DFT results

[LAK on r2SCAN geometries] amorphous indium-zinc oxide (1:3 In:Zn), Zn atom (bonded to 4 O and 1 H; to 4 O without the defect; 1.88 Å from the defect) at an O vacancy with one H 3.9 Å away (charge -1; as H on metal; the missing O was bonded to 1 In and 3 Zn; the metals nearest to the vacant site are Zn at 1.5 Å, Zn at 1.7 Å, Zn at 1.8 Å, Zn at 2.6 Å and Zn at 2.9 Å) (remark: such values missed their lab check; a learned potential made the glass; metals trap two of the electrons, and in HSE06 such forms are almost never as stable as charge +1): QCC C_Q for Zn-67 = -18.0 MHz